DFT results

Within DFT (PBE), cubic C (Fd-3m, #227) (remark: doubtful: it includes the strain energy of another functional's geometry) is found to have an E − E(P63/mmc) of 98.61 meV/atom. w-BN was studied in DFT-LDA, where its E − E(P63/mmc) equals -47.49 meV/atom.